DFT results

Within HSE06-D3(BJ) on r2SCAN+rVV10 geometries, a bilayer of GaSe-type Ga2SSe (S-Ga-Ga-Se from the bottom) midway between AbbA BccB and AbbA CaaC stacking (anion positions in capital letters, lowest atomic plane first) (remark: not checked against measurements; sensitive to the layer spacing, which this method didn't relax) is found to have a ΔE_stack w.r.t. AbbA BccB of 20.34 meV per unit cell.